compound & symmetry & system & functional & remark & mean density of states in a window of roughly ±0.4 eV centred on EF [states/eV per atom] \\
\hline
rock salt indium arsenide & Fm-3m & - & HSE06 & doubtful & 0.376 \\
Sc8C3NS3 & R-3m & indium-for-scandium substitution (In_Sc) (6-fold site), 1 in 16 & PBEsol & - & 0.350 \\